First-principles data

Ru(0001) (clean surface), dichlorobis(cyclopentadienyl)hafnium adsorbed, surface cell area 1.01 nm²
functional: transition-state theory on optB88-vdW//r2SCAN+rVV10
remark: not checked against measurements
Arrhenius activation energy E$_a$,des for desorption of the intact molecule, T = 250 °C: 1.55 eV
log10 of the rate constant for non-dissociative desorption in s⁻¹ at 150 °C: -0.3
log10 of the rate constant for non-dissociative desorption in s⁻¹ at 250 °C: 3.3
log10 of the rate constant for non-dissociative desorption in s⁻¹ at 350 °C: 5.6
log10 of the rate constant for non-dissociative desorption in s⁻¹ at 450 °C: 7.3

OH-terminated amorphous SiO$_2$ (4.1 OH nm⁻²), AlCl3 adsorbed, surface cell area 1.45 nm²
functional: transition-state theory on r2SCAN+rVV10
remark: not checked against measurements; one patch of a glass that a learned potential made; the reference surface relaxed to a lower form; the slab has a lower form
Arrhenius activation energy E$_a$,des for desorption of the intact molecule, T = 250 °C: 1.80 eV
log10 of the pre-exponential factor for molecular desorption in s⁻¹ at 250 °C: 17.2
log10 of the rate constant for non-dissociative desorption in s⁻¹ at 150 °C: -4.3
log10 of the rate constant for non-dissociative desorption in s⁻¹ at 250 °C: -0.2
log10 of the rate constant for non-dissociative desorption in s⁻¹ at 350 °C: 2.6
log10 of the rate constant for non-dissociative desorption in s⁻¹ at 450 °C: 4.6

β-Si3N4(0001) with 6.0 OH and 6.0 NH per nm², tricarbonyl(trimethylenemethane)ruthenium adsorbed, 1.50 nm² cell
functional: transition-state theory on ωB97M-V//r2SCAN+rVV10
remark: not checked against measurements; the slab has a lower form
Arrhenius activation energy E$_a$,des for desorption of the intact molecule, T = 250 °C: 0.60 eV
log10 of the rate constant for non-dissociative desorption in s⁻¹ at 150 °C: 10.2
log10 of the rate constant for non-dissociative desorption in s⁻¹ at 250 °C: 11.6
log10 of the rate constant for non-dissociative desorption in s⁻¹ at 350 °C: 12.5
log10 of the rate constant for non-dissociative desorption in s⁻¹ at 450 °C: 13.1

W(110) (clean surface), (cyclopentadienyl)trimethoxohafnium adsorbed on a full inhibitor layer of butanethiol (bound by BuSH → C4H9* + S* + ½ H2; 2.7 per nm²), less one molecule per cell,, surface cell area 1.48 nm²
functional: transition-state theory on optB88-vdW//r2SCAN+rVV10
remark: not checked against measurements; with estimated vibrations
Arrhenius activation energy E$_a$,des for desorption of the intact molecule, T = 250 °C: 1.04 eV
log10 of the rate constant for non-dissociative desorption in s⁻¹ at 150 °C: 5.9
log10 of the rate constant for non-dissociative desorption in s⁻¹ at 250 °C: 8.3
log10 of the rate constant for non-dissociative desorption in s⁻¹ at 350 °C: 9.9

OH-terminated amorphous Al$_2$O$_3$ (7.2 OH nm⁻²), Mo(CO)6 adsorbed on a full inhibitor layer of methanethiol (bound by MeSH + OH* → CH3S* + H2O; 4.5 per nm²), surface cell area 1.11 nm²
functional: transition-state theory on r2SCAN+rVV10
remark: not checked against measurements; one patch of a glass that a learned potential made; the slab has a lower form; with estimated vibrations
Arrhenius activation energy E$_a$,des for desorption of the intact molecule, T = 250 °C: 0.57 eV
log10 of the pre-exponential factor for molecular desorption in s⁻¹ at 250 °C: 16.4
log10 of the rate constant for non-dissociative desorption in s⁻¹ at 150 °C: 9.6
log10 of the rate constant for non-dissociative desorption in s⁻¹ at 250 °C: 10.9
log10 of the rate constant for non-dissociative desorption in s⁻¹ at 350 °C: 11.8

OH-terminated amorphous TiO$_2$ (4.1 OH nm⁻²), TiCl4 adsorbed on a full inhibitor layer of aniline (bound by aniline + OH* → C6H6N* + H2O; 2.7 per nm²), surface cell area 1.46 nm²
functional: transition-state theory on r2SCAN+rVV10
remark: not checked against measurements; one patch of a glass that a learned potential made; with estimated vibrations
Arrhenius activation energy E$_a$,des for desorption of the intact molecule, T = 250 °C: 1.83 eV
log10 of the pre-exponential factor for molecular desorption in s⁻¹ at 250 °C: 16.3
log10 of the rate constant for non-dissociative desorption in s⁻¹ at 150 °C: -5.4
log10 of the rate constant for non-dissociative desorption in s⁻¹ at 250 °C: -1.3
log10 of the rate constant for non-dissociative desorption in s⁻¹ at 350 °C: 1.6

hydroxylated ($\bar{1}$11) surface of monoclinic ZrO$_2$, with 4.5 bridging OH groups per nm², bis(ethylcyclopentadienyl)ruthenium adsorbed on a full inhibitor layer of aniline (bound by aniline + OH* → C6H6N* + H2O; 2.3 per nm²), surface cell area 1.33 nm²
functional: transition-state theory on r2SCAN+rVV10
remark: not checked against measurements; with estimated vibrations
Arrhenius activation energy E$_a$,des for desorption of the intact molecule, T = 250 °C: 0.90 eV
log10 of the pre-exponential factor for molecular desorption in s⁻¹ at 250 °C: 18.2
log10 of the rate constant for non-dissociative desorption in s⁻¹ at 150 °C: 7.5
log10 of the rate constant for non-dissociative desorption in s⁻¹ at 250 °C: 9.5
log10 of the rate constant for non-dissociative desorption in s⁻¹ at 350 °C: 10.9

pristine TiN(100), MoO2Cl2 adsorbed on a full inhibitor layer of 1,3-dimethylimidazol-2-ylidene (bound by IMe → C5H7N2* + ½ H2; 3.4 per nm²), surface cell area 1.78 nm²
functional: transition-state theory on optB88-vdW//r2SCAN+rVV10
remark: not checked against measurements; its electronic state is in doubt; with estimated vibrations
Arrhenius activation energy E$_a$,des for desorption of the intact molecule, T = 400 °C: 3.15 eV
log10 of the rate constant for non-dissociative desorption in s⁻¹ at 250 °C: -11.3
log10 of the rate constant for non-dissociative desorption in s⁻¹ at 400 °C: -4.5
log10 of the rate constant for non-dissociative desorption in s⁻¹ at 550 °C: -0.2